Calculated properties

[r2SCAN+rVV10//rev-vdW-DF2] solid W(iPr-amd)(C5Me5)(C3H9NSi) (C3H9NSi has SMILES C[Si](C)(C)[N-2]), molecular solid, P21/c, 8 f.u. per primitive cell (remark: the same calculation in rev-vdW-DF2 missed its lab check on differences between like compounds): magnitude of the static lattice energy (vibrations neglected) = 143.6 kJ/mol, molar enthalpy of sublimation at T = 298 K, taken as the electronic sublimation energy minus 2RT = 138.7 kJ/mol
[r2SCAN-D4//rev-vdW-DF2] solid FePb2(hfac)6, molecular crystal, P-1, 1 formula unit per primitive cell, disordered crystal approximated by an ordered cell (remark: the same calculation in rev-vdW-DF2 missed its lab check on differences between like compounds): magnitude of the static lattice energy (vibrations neglected) = 206.5 kJ/mol, heat of sublimation at 298 K = 201.2 kJ/mol, D4 dispersion contribution to the static sublimation energy = 120.2 kJ/mol
[PBE0-D4//rev-vdW-DF2] solid Sr(C13H23)2(thf) (C13H23 has SMILES C=C(C=C([CH2-])C(C)(C)C)C(C)(C)C), molecular solid, P-1, 4 f.u. per primitive cell (remark: the same calculation in rev-vdW-DF2 missed its lab check on differences between like compounds): magnitude of the static lattice energy (vibrations neglected) = 136.8 kJ/mol, molar enthalpy of sublimation at T = 298 K, taken as the electronic sublimation energy minus 2RT = 131.8 kJ/mol, D4 dispersion contribution to the static sublimation energy = 155.4 kJ/mol
[r2SCAN+rVV10//rev-vdW-DF2] solid Cr(hmds)2(tmeda), molecular crystal, space group C2/c, 4 formula units per primitive cell (remark: the same calculation in rev-vdW-DF2 missed its lab check on differences between like compounds): magnitude of the static lattice energy (vibrations neglected) = 158.9 kJ/mol, molar enthalpy of sublimation at T = 298 K, taken as the electronic sublimation energy minus 2RT = 154.0 kJ/mol
[r2SCAN-D4//rev-vdW-DF2] sublimation Al2(CH2SiMe3)4(OSiMe3)2(s) → Al2(CH2SiMe3)4(OSiMe3)2(g) (CH2SiMe3 has SMILES C[Si](C)(C)[CH2-]), molecular crystal, SG P-1, 2 f.u./primitive cell, hypothetical packing modeled on the In analog (remark: the same calculation in rev-vdW-DF2 missed its lab check on differences between like compounds): magnitude of the static lattice energy (vibrations neglected) = 138.3 kJ/mol, molar enthalpy of sublimation at T = 298 K, taken as the electronic sublimation energy minus 2RT = 133.3 kJ/mol, D4 dispersion contribution to the static sublimation energy = 105.9 kJ/mol
[r2SCAN-D4//rev-vdW-DF2] solid Zr(C16H29Si)(C7H7) (C16H29Si has SMILES Cc1c(C(C)C)c(C(C)C)c(C)[c-]1[Si](C)(C)C, C7H7 has SMILES C1=CC=C[CH-]C=C1), molecular crystal, space group Cmce, 4 formula units per primitive cell (remark: the same calculation in rev-vdW-DF2 missed its lab check on differences between like compounds): magnitude of the static lattice energy (vibrations neglected) = 121.1 kJ/mol, molar enthalpy of sublimation at T = 298 K, taken as the electronic sublimation energy minus 2RT = 116.2 kJ/mol, D4 dispersion contribution to the static sublimation energy = 85.2 kJ/mol
[r2SCAN+rVV10//rev-vdW-DF2] solid C12H24B2O4 (SMILES CC1(C)OB(B2OC(C)(C)C(C)(C)O2)OC1(C)C), type: molecular crystal, space group: P21/c, Z (primitive): 2, model: ordered (actual crystal disordered) (remark: the same calculation in rev-vdW-DF2 missed its lab check on differences between like compounds): magnitude of the static lattice energy (vibrations neglected) = 113.6 kJ/mol, heat of sublimation at 298 K = 109.5 kJ/mol
[r2SCAN-D4//rev-vdW-DF2] solid phase of Os(CO)₄Cl₂, molecular solid, C2/c, 2 f.u. per primitive cell (remark: the same calculation in rev-vdW-DF2 missed its lab check on differences between like compounds): magnitude of the static lattice energy (vibrations neglected) = 93.8 kJ/mol, heat of sublimation at 298 K = 88.5 kJ/mol, D4 dispersion contribution to the static sublimation energy = 43.9 kJ/mol
[r2SCAN+rVV10//rev-vdW-DF2] solid C20H44Cl2N4Si2 (SMILES CC(C)(C)N1CCN(C(C)(C)C)[Si]1(Cl)[Si]1(Cl)N(C(C)(C)C)CCN1C(C)(C)C), molecular solid, P21/c, 4 f.u. per primitive cell (remark: the same calculation in rev-vdW-DF2 missed its lab check on differences between like compounds): magnitude of the static lattice energy (vibrations neglected) = 147.3 kJ/mol, molar enthalpy of sublimation at T = 298 K, taken as the electronic sublimation energy minus 2RT = 142.4 kJ/mol
[PBE0-D4//rev-vdW-DF2] the sublimation Zr2(C12H22N2Si2)2(NMe2)4(s) → Zr2(C12H22N2Si2)2(NMe2)4(g), molecular crystal, space group C2/c, 2 formula units per primitive cell (remark: the same calculation in rev-vdW-DF2 missed its lab check on differences between like compounds): magnitude of the static lattice energy (vibrations neglected) = 171.0 kJ/mol, molar enthalpy of sublimation at T = 298 K, taken as the electronic sublimation energy minus 2RT = 166.1 kJ/mol, D4 dispersion contribution to the static sublimation energy = 208.5 kJ/mol
[PBE0-D4//rev-vdW-DF2] solid Os(C17H29)(CO)2H (C17H29 has SMILES CC(C)c1c[c-](C(C)C)c(C(C)C)c1C(C)C), molecular crystal, C2/c, Z = 4 per primitive cell, hypothetical packing taken from the Ru analogue, ordered model of a disordered structure (remark: the same calculation in rev-vdW-DF2 missed its lab check on differences between like compounds): magnitude of the static lattice energy (vibrations neglected) = 103.3 kJ/mol, heat of sublimation at 298 K = 98.7 kJ/mol, D4 dispersion contribution to the static sublimation energy = 114.9 kJ/mol
[PBE0-D4//rev-vdW-DF2] solid Er(bipy)(C6H9O2)3 (C6H9O2 has SMILES CCC(=O)C=C(C)[O-]), molecular solid, P21/c, 4 f.u. per primitive cell (remark: the same calculation in rev-vdW-DF2 missed its lab check on differences between like compounds): magnitude of the static lattice energy (vibrations neglected) = 191.7 kJ/mol, molar enthalpy of sublimation at T = 298 K, taken as the electronic sublimation energy minus 2RT = 186.8 kJ/mol, D4 dispersion contribution to the static sublimation energy = 193.1 kJ/mol
[r2SCAN-D4//rev-vdW-DF2] sublimation Dy2(C7H11O4)6(s) → Dy2(C7H11O4)6(g) (C7H11O4 has SMILES CCOC(=O)C=C([O-])OCC), molecular solid, P-1, 2 f.u. per primitive cell (remark: the same calculation in rev-vdW-DF2 missed its lab check on differences between like compounds; a free molecule wasn't fully relaxed): magnitude of the static lattice energy (vibrations neglected) = 226.9 kJ/mol, molar enthalpy of sublimation at T = 298 K, taken as the electronic sublimation energy minus 2RT = 222.0 kJ/mol, D4 dispersion contribution to the static sublimation energy = 141.5 kJ/mol
[r2SCAN-D4//rev-vdW-DF2] solid La(C12H22NO2)3 (C12H22NO2 has SMILES CCC(C=C([O-])C(C)(C)C)=NCCOC), molecular crystal, SG P-1, 2 f.u./primitive cell, hypothetical packing modeled on the Nd analog (remark: the same calculation in rev-vdW-DF2 missed its lab check on differences between like compounds): magnitude of the static lattice energy (vibrations neglected) = 161.1 kJ/mol, molar enthalpy of sublimation at T = 298 K, taken as the electronic sublimation energy minus 2RT = 156.2 kJ/mol, D4 dispersion contribution to the static sublimation energy = 121.4 kJ/mol
[r2SCAN+rVV10//rev-vdW-DF2] sublimation 1/2 Al2(C9H14N2)2(Me)2(s) → AlC10H17N2(g) (C9H14N2 has SMILES CC(C)(C)[N-]Cc1ccc[n-]1), molecular solid, P21/c, 4 f.u. per primitive cell (remark: the same calculation in rev-vdW-DF2 missed its lab check on differences between like compounds): magnitude of the static lattice energy (vibrations neglected) = 204.5 kJ/mol, molar enthalpy of sublimation at T = 298 K, taken as the electronic sublimation energy minus 2RT = 199.6 kJ/mol